First-principles data

r2SCAN+rVV10 gives one He atom on free-standing graphene with a divacancy (in its physisorption well) a perpendicular distance to the sheet mid-plane of 2.85 Å, a lateral distance d_lat to the centre of the defect of 0.07 Å, a Bader effective charge of He of -0.01 e, a smallest separation between the guest helium and any carbon atom of the host sheet of 3.32 Å, a maximal single-atom displacement in the host sheet of 0.00 Å and a net spin moment of 0.00 μ_B.
r2SCAN+rVV10 predicts that one Ru atom on free-standing pristine monolayer h-BN, at 6% biaxial tension (where it lands) (remark: this method missed its lab check) has a perpendicular distance from the mid-plane of the sheet of 1.69 Å.